Computed values

With DFT-r2SCAN, we obtain for Ca2PtCu (P21/m) a DOS at the Fermi level of 0.33 per eV per atom.
With DFT-r2SCAN, we obtain for orthorhombic YZr2Zn (Immm, orthorhombic) a DOS at the Fermi level of 0.72 per eV per atom.
With DFT-r2SCAN, we obtain for Mn2TeSe2 (Immm) a DOS at the Fermi level of 0.39 per eV per atom.
Calculations on hexagonal LaRu2Zn3 (P6/mmm, hexagonal) with DFT-r2SCAN yield a DOS at the Fermi level of 0.64 per eV per atom.